{"compound": "amorphous silicon oxycarbide with 9% C and no H (modelled as Si42C10O64)", "system": "one HF molecule, at one cell's bottleneck, in a ring of 7 Si and 7 O atoms, centred 2.3 Å from the nearest atom of the undisturbed glass, closest contact H to O 1.57 Å", "method": "transition-state theory on r2SCAN+rVV10", "remark": "not checked against measurements; the glass is a bond-switching model; for the intact gas, which may also react with the glass; uncertain by an order of magnitude or more; a real film may be far more permeable", "base-10 logarithm of the gas permeability of that cell in mol/(m·s·Pa) at 200 °C in the dilute limit": -15.1, "base-10 logarithm of the gas permeability of that cell in mol/(m·s·Pa) at 400 °C in the dilute limit": -15.1, "base-10 logarithm of the gas permeability of that cell in mol/(m·s·Pa) at 900 °C in the dilute limit": -15.0}
{"compound": "porous carbon-doped oxide (SiCOH) with a methyl-to-silicon ratio of 2:3 (Si₂₇C₁₈O₄₅H₅₄ supercell)", "system": "one HF molecule", "method": "transition-state theory on PBE0-D3(BJ) on r2SCAN+rVV10 geometries", "remark": "not checked against measurements; the glass is a bond-switching model; may hold only below about 10^4 Pa; uncertain by an order of magnitude or more; a real film may be far more permeable; in some cells the top is approximate, as no saddle converged, or a lower path may be missing, or one of the path's saddles is unconfirmed, so the barrier may be too low", "log10 permeability in mol/(m s Pa) at 25 °C (dilute-gas limit, median of 5 cells)": -11.1}